Computed values

optPBE-vdW gives TiSiO4 (No. 14) (remark: doubtful: it includes the strain energy of another functional's geometry) an E_f of -2.95 eV atom⁻¹.